Calculated properties

Ti5AlPb2 (I4/mcm) | GGA-PBEsol | lowest zone-center optical phonon frequency (negative if imaginary) 63.89 cm⁻¹
ordered In0.25Al0.75As0.75Sb0.25 (P3m1) | GGA-PBEsol | lowest zone-center optical phonon frequency (negative if imaginary) 39.80 cm⁻¹
YSc2Pd4In (R-3m) | GGA-PBEsol | lowest zone-center optical phonon frequency (negative if imaginary) 60.49 cm⁻¹
RhCu2Al3 (P4/mmm) | MACE-MPA-0 (machine-learned potential) | lowest zone-center optical phonon frequency (negative if imaginary) 100.4 cm⁻¹
KBiSTe (R3m) | PET-OMAD-S (machine-learned potential) | lowest zone-center optical phonon frequency (negative if imaginary) 69.13 cm⁻¹
Zr8N3O2 (C2/m) | SevenNet-l3i5 (machine-learned potential) | lowest zone-center optical phonon frequency (negative if imaginary) 98.97 cm⁻¹
Pt2Pd2Ni5 (C2/m) | PET-OMat-S (machine-learned potential) | lowest zone-center optical phonon frequency (negative if imaginary) 98.11 cm⁻¹
ordered Pt3Ge1.5Si0.5 (Amm2) | PET-OMat-S (machine-learned potential) | lowest zone-center optical phonon frequency (negative if imaginary) 52.48 cm⁻¹
Fr2HgF2Cl2 (I4/mmm) | GGA-PBEsol | lowest zone-center optical phonon frequency (negative if imaginary) 31.94 cm⁻¹
Y6Al2C (Fm-3m) | PET-OMat-S (machine-learned potential) | lowest zone-center optical phonon frequency (negative if imaginary) 43.10 cm⁻¹
Pt2NiCuAl6 (P3m1) | MACE-MPA-0 (machine-learned potential) | lowest zone-center optical phonon frequency (negative if imaginary) 69.14 cm⁻¹
Ca2MgSe3 (Immm) | GGA-PBEsol | lowest zone-center optical phonon frequency (negative if imaginary) 91.30 cm⁻¹
RuRhCoAl3 (P3m1) | GGA-PBEsol | lowest zone-center optical phonon frequency (negative if imaginary) 190.9 cm⁻¹
La6PtSe5 (C2/m) | GGA-PBEsol | lowest zone-center optical phonon frequency (negative if imaginary) 69.23 cm⁻¹
Ag2SnSeTe2 (Cmc21) | PET-MAD-S 1.6 (machine-learned potential) | lowest zone-center optical phonon frequency (negative if imaginary) 21.53 cm⁻¹
La5As4Bi (I4/mmm) | GGA-PBEsol | lowest zone-center optical phonon frequency (negative if imaginary) 35.83 cm⁻¹
Nb3W2Mo (P4mm) | PET-OMAD-S (machine-learned potential) | lowest zone-center optical phonon frequency (negative if imaginary) 80.40 cm⁻¹
MnFe2Co3 (P4/mmm) | MEAM (force field) | lowest zone-center optical phonon frequency (negative if imaginary) 145.8 cm⁻¹
CsRbTe3 (Cmc21) | PET-OMat-S (machine-learned potential) | lowest zone-center optical phonon frequency (negative if imaginary) 29.86 cm⁻¹
Na2Ta2SeS3 (P3m1) | PET-OMAD-S (machine-learned potential) | lowest zone-center optical phonon frequency (negative if imaginary) 38.71 cm⁻¹
TaCo5 (Cmmm) | PET-OMat-S (machine-learned potential) | lowest zone-center optical phonon frequency (negative if imaginary) 128.2 cm⁻¹
Sc2CoAl3 (P63/mmc) | GGA-PBEsol | lowest zone-center optical phonon frequency (negative if imaginary) 100.0 cm⁻¹
Sc3CuO (Cmcm) | GGA-PBEsol | lowest zone-center optical phonon frequency (negative if imaginary) 112.0 cm⁻¹
YCo2Ga2 (I4/mmm) | r²SCAN | lowest zone-center optical phonon frequency (negative if imaginary) 109.5 cm⁻¹